Cu₂HgSnSeTe₃ in Cm, Br(Se) defect, site fraction 1/4 | GAM | electronic density of states near the Fermi level (within about 0.4 eV) 0.159 states/eV per atom
Ti₅TaCo₆, (010) thin film, approximately 12 Å thick, {110} in cubic notation | MS-B86bl (remark: doubtful) | electronic density of states near the Fermi level (within about 0.2 eV) 0.686 states/eV per atom | spin polarisation of the electronic states near the Fermi level 46.48 % | maximum spin magnetic moment on a single atom 1.231 Bohr magnetons